Computed values

| Formula | Symmetry | Functional | Formation energy [eV atom⁻¹] |
|---|---|---|---|
| Sr3Ta2TiO9 | P-3m1 | rev-vdW-DF2 | -3.25 |